compound & space group & method & remark & formation energy per atom [eV atom⁻¹] \\
\hline
In$_{3}$GaP$_{3}$As & No. 25 & PBE & doubtful: it includes the strain energy of another functional's geometry & -0.3 \\